Computed values

When FeCrRe8Si6 (space group I-42m) is calculated with TASK, the magnetic moment per atom is 0.2 Bohr magnetons per atom.
We ran HISS on a (10-10) film of AgTl2VCl6 (about 12 Å thick (on the ordered crystal's own axes), with I for the outermost Cl) and found that its magnetic moment per atom is 0.2 Bohr magnetons per atom.
When MnCaCsCl6 (space group C2) is calculated with DFT (PBEsol), the magnetic moment per atom is 0.4 Bohr magnetons per atom.
We ran DFT (r2SCAN) on a freestanding sheet of NiMnSTe (space group R3m) (layer count 1) (remark: doubtful) and found that its magnetic moment per atom is 0.9 Bohr magnetons per atom.
We ran HISS on GaZnFe4 (space group C2/m) and found that its magnetic moment per atom is 1.8 Bohr magnetons per atom.
We ran r2SCAN+D3(BJ) on a freestanding sheet of ordered Hf0.5Zr0.5VSe4 (space group C2/m) (2-layer stack) and found that its magnetic moment per atom is 0.2 Bohr magnetons per atom.
We ran DFT (PBEsol) on a (110) surface slab of Ni4PtFeMn4 (≈9-Å-thick layer, indices in the ordered crystal's lattice basis) and found that its magnetic moment per atom is 2.1 Bohr magnetons per atom.
When Ta2Mn2O7(110) (space group C2/m) (d_slab = 10.5 Å) is calculated with r2SCAN+rVV10 (remark: not the ground state), the magnetic moment per atom is 0.9 Bohr magnetons per atom.
When Ni6PtFe (space group P-6m2) is calculated with DFT (PBEsol), the magnetic moment per atom is 0.9 Bohr magnetons per atom.
We ran DFT (LDA) on L12 FeNi3(311) (space group Pm-3m) (d_slab = 5.3 Å) and found that its magnetic moment per atom is 1.2 Bohr magnetons per atom.
We ran SOGGA on IrCr5(110) (space group P4/mmm) (d_slab = 8.0 Å) (remark: doubtful) and found that its magnetic moment per atom is 0.3 Bohr magnetons per atom.
We ran DFT (r2SCAN) on CuAgF6(11-20) (space group R-3) (d_slab = 5.2 Å) and found that its magnetic moment per atom is 0.0 Bohr magnetons per atom.